Formula	Space group	Functional	Calculated VBM–CBM gap [eV]
Li6Mg6Ge4Se13	I-43m	HSE06 hybrid DFT	3.13
PbPd$_2$Sc$_2$	P4/mbm, no. 127	DFT (PBEsol)	0.00
F$_6$PtZn	R$\bar{3}$, no. 148	PBE0	5.11
Hf$_4$NaPd$_2$Tc$_3$	P4/mmm, no. 123	r2SCAN meta-GGA	0.00